DFT results

At the DFT (PBEsol) level, Se1 Sr6 Te5 (C2/m) shows a Sr-site bond length averaged over the 6 nearest neighbours of 3.271 Å.